Computed values

Within HSE06, an As vacancy with added H near the interface of Al2O3 on cation-terminated In0.5Ga0.5As(001) (4.9 Å into the In0.5Ga0.5As from interface 1, the upper cation-terminated (001) face of In0.5Ga0.5As against Al2O3) (remark: one site in one model; includes a wider rearrangement of the stack; not checked against measurements) is found to have a H passivation (binding) energy vs. interstitial H at 7.3 Å depth in In0.5Ga0.5As, EF − E_VBM = 0 in In0.5Ga0.5As, positive if bound of 1.00 eV, a binding energy (positive if bound) relative to interstitial H 7.3 Å into the In0.5Ga0.5As, Fermi level at mid-gap of In0.5Ga0.5As of 1.00 eV and a binding energy (positive if bound) relative to interstitial H 7.3 Å into the In0.5Ga0.5As, Fermi level at the CBM of In0.5Ga0.5As of 1.45 eV.